Computed values

## amorphous In-Zn oxide (In:Zn = 1:1), O atom (of those within 4 Å) whose 1s level changes most at interstitial H (charge -1)
LAK ΔSCF on r2SCAN geometries results
remark: not checked against measurements; a learned potential made the glass; some sites may ionize in a larger cell; some sites aren't minima in HSE06; some sites include a lasting rearrangement of the glass; most sites probably have a lower form
site-to-site variation (1σ) in the O 1s core-level shift across 29 sites: 0.34 eV